First-principles data

* orthorhombic Ga4Se3 [Pnnm]: DFT (r2SCAN) avg. Bader vol. (Ga) 18.7 Å^3, avg. Bader vol. (Se) 29.5 Å^3
* AgZn6Al [P4/mmm]: DFT (r2SCAN) avg. Bader vol. (Ag) 17.8 Å^3, avg. Bader vol. (Zn) 14.8 Å^3, avg. Bader vol. (Al) 12.2 Å^3
* orthorhombic Al3TiSc2 [Imma]: DFT (r2SCAN) avg. Bader vol. (Sc) 12.5 Å^3, avg. Bader vol. (Ti) 13.9 Å^3, avg. Bader vol. (Al) 23.4 Å^3
* monoclinic ZnBiF5 [C2/c]: DFT (r2SCAN) avg. Bader vol. (Bi) 17.1 Å^3, avg. Bader vol. (Zn) 8.7 Å^3, avg. Bader vol. (F) 16.1 Å^3
* tetragonal GaAuV2 [P4/mmm]: DFT (r2SCAN) avg. Bader vol. (V) 11.6 Å^3, avg. Bader vol. (Au) 21.8 Å^3, avg. Bader vol. (Ga) 15.0 Å^3
* orthorhombic Nb7B4C4 [Immm]: DFT (r2SCAN) avg. Bader vol. (Nb) 11.6 Å^3, avg. Bader vol. (B) 9.1 Å^3, avg. Bader vol. (C) 11.6 Å^3
* monoclinic Mn3Ca8N8 [C2/m]: DFT (r2SCAN) avg. Bader vol. (Ca) 13.2 Å^3, avg. Bader vol. (Mn) 19.0 Å^3, avg. Bader vol. (N) 17.9 Å^3
* tetragonal Cd3Cs7Br13 [I4/mcm]: r²SCAN+rVV10 avg. Bader vol. (Cs) 39.2 Å^3, avg. Bader vol. (Cd) 19.1 Å^3, avg. Bader vol. (Br) 41.7 Å^3
* Ta4W3Al [Pmmm]: DFT (r2SCAN) avg. Bader vol. (Ta) 15.7 Å^3, avg. Bader vol. (W) 19.5 Å^3, avg. Bader vol. (Al) 13.2 Å^3
* K2NiSb2 [Cmcm]: r²SCAN+rVV10 avg. Bader vol. (K) 22.9 Å^3, avg. Bader vol. (Ni) 17.5 Å^3, avg. Bader vol. (Sb) 44.2 Å^3
* tetragonal CuAgF4 [I4/mcm]: r²SCAN+U avg. Bader vol. (Ag) 14.3 Å^3, avg. Bader vol. (Cu) 9.7 Å^3, avg. Bader vol. (F) 12.2 Å^3
* tetragonal Sn2PdSrGe [I4mm]: DFT (r2SCAN) avg. Bader vol. (Sr) 20.1 Å^3, avg. Bader vol. (Pd) 24.2 Å^3, avg. Bader vol. (Sn) 25.9 Å^3, avg. Bader vol. (Ge) 25.2 Å^3
* orthorhombic SnInTl2Br5 [Cmc2_1]: r²SCAN+rVV10 avg. Bader vol. (Tl) 32.6 Å^3, avg. Bader vol. (In) 33.3 Å^3, avg. Bader vol. (Sn) 23.7 Å^3, avg. Bader vol. (Br) 37.8 Å^3
* cubic TlCs2PCl6 [Fm-3m]: r²SCAN+rVV10 avg. Bader vol. (Cs) 39.8 Å^3, avg. Bader vol. (Tl) 27.2 Å^3, avg. Bader vol. (P) 12.2 Å^3, avg. Bader vol. (Cl) 31.4 Å^3
* C8H10BLiO10 [P-1]: r²SCAN+rVV10 avg. Bader vol. (Li) 3.1 Å^3, avg. Bader vol. (H) 7.0 Å^3, avg. Bader vol. (B) 1.2 Å^3, avg. Bader vol. (C) 6.5 Å^3, avg. Bader vol. (O) 15.7 Å^3
* triclinic C14H13NO4S [P-1]: r²SCAN+rVV10 avg. Bader vol. (C) 10.3 Å^3, avg. Bader vol. (H) 6.0 Å^3, avg. Bader vol. (O) 17.3 Å^3, avg. Bader vol. (N) 13.7 Å^3, avg. Bader vol. (S) 5.8 Å^3
* tetragonal Co2ScGe2 [I4/mmm]: DFT (r2SCAN) avg. Bader vol. (Sc) 11.5 Å^3, avg. Bader vol. (Co) 13.2 Å^3, avg. Bader vol. (Ge) 17.5 Å^3
* monoclinic AlGa2Ba2 [C2/m]: DFT (r2SCAN) avg. Bader vol. (Ba) 30.5 Å^3, avg. Bader vol. (Ga) 32.6 Å^3, avg. Bader vol. (Al) 22.6 Å^3
* hexagonal Be3ZnCsF9 [P-6c2]: DFT (r2SCAN) avg. Bader vol. (Cs) 35.5 Å^3, avg. Bader vol. (Zn) 8.5 Å^3, avg. Bader vol. (Be) 1.3 Å^3, avg. Bader vol. (F) 15.5 Å^3
* Zr5Bi2 [C2/c]: DFT (r2SCAN) avg. Bader vol. (Zr) 20.4 Å^3, avg. Bader vol. (Bi) 31.3 Å^3
* tetragonal BiLuO4 [I4_1/a]: DFT (r2SCAN) avg. Bader vol. (Lu) 11.4 Å^3, avg. Bader vol. (Bi) 13.3 Å^3, avg. Bader vol. (O) 12.9 Å^3
* tetragonal AgPdHf [I4mm]: DFT (r2SCAN) avg. Bader vol. (Hf) 13.6 Å^3, avg. Bader vol. (Pd) 20.0 Å^3, avg. Bader vol. (Ag) 19.1 Å^3
* full-Heusler Co2MnAs: DFT (r2SCAN) avg. Bader vol. (Mn) 10.0 Å^3, avg. Bader vol. (Co) 11.1 Å^3, avg. Bader vol. (As) 15.1 Å^3
* WPdPt [Imm2]: DFT (r2SCAN) avg. Bader vol. (W) 13.6 Å^3, avg. Bader vol. (Pd) 14.5 Å^3, avg. Bader vol. (Pt) 16.9 Å^3
* monoclinic C18H18N2S2 [Cc]: r²SCAN+rVV10 avg. Bader vol. (C) 10.6 Å^3, avg. Bader vol. (H) 6.4 Å^3, avg. Bader vol. (N) 14.0 Å^3, avg. Bader vol. (S) 27.7 Å^3
* Y8Ga3Te4Se [R-3m]: r²SCAN+rVV10 avg. Bader vol. (Y) 17.1 Å^3, avg. Bader vol. (Ga) 35.4 Å^3, avg. Bader vol. (Te) 39.9 Å^3, avg. Bader vol. (Se) 33.0 Å^3
* tetragonal NiTiSrP2 [I-4m2]: DFT (r2SCAN) avg. Bader vol. (Sr) 18.9 Å^3, avg. Bader vol. (Ti) 10.0 Å^3, avg. Bader vol. (Ni) 14.3 Å^3, avg. Bader vol. (P) 25.3 Å^3
* C9H12N4S2 [Fdd2]: r²SCAN+rVV10 avg. Bader vol. (C) 9.2 Å^3, avg. Bader vol. (H) 6.0 Å^3, avg. Bader vol. (N) 10.8 Å^3, avg. Bader vol. (S) 31.3 Å^3
* hexagonal InZn [P6_3/mmc]: DFT (r2SCAN) avg. Bader vol. (Zn) 17.5 Å^3, avg. Bader vol. (In) 24.6 Å^3
* cubic CoMg23Y6 [Fm-3m]: DFT (r2SCAN) avg. Bader vol. (Y) 21.3 Å^3, avg. Bader vol. (Mg) 24.6 Å^3, avg. Bader vol. (Co) 34.5 Å^3
* ZrTiS6 [Pm]: r²SCAN+rVV10 avg. Bader vol. (Zr) 11.8 Å^3, avg. Bader vol. (Ti) 9.1 Å^3, avg. Bader vol. (S) 22.9 Å^3
* orthorhombic Tl4CsBr5 [Immm]: r²SCAN+rVV10 avg. Bader vol. (Cs) 38.5 Å^3, avg. Bader vol. (Tl) 33.8 Å^3, avg. Bader vol. (Br) 40.9 Å^3